DFT results

According to r²SCAN+rVV10, a 4-atom Rh cluster on β-Si3N4(10-10) with 4.5 NH2 and 4.5 NH per nm² (lowest in energy among the heaped or upright isomers) (remark: may include a change of the surface itself; an atom lies within the surface) has a shortest Rh-Rh distance within the cluster of 2.38 Å, a shortest distance to a surface N atom of 2.14 Å, a net Bader charge on the cluster of -0.37 e, a net Hirshfeld spin moment on the cluster of 0.1 μB and an adhesion energy against the free cluster frozen in this shape (positive if bound) of 3.94 eV.